In experiments on unstrained Tl3AsSe3 (R3m), the band gap is 1.3 eV. We ran HSE06@PBE on thallium arsenic selenide in R3m, No. 160 (uniaxial strain ∥ [1-100]: +1.5%) and found that its calculated band gap is 0.8 eV. When WPt4 in I4/m, No. 87 (ε_biax = +2.4% in the (110) plane) is calculated with DFT (LDA), the calculated band gap is 0.0 eV.